First-principles data

When MgLaNO (space group Pca21) is calculated with SevenNet-0 (machine-learned potential), the V/N is 15.9 Å^3/atom.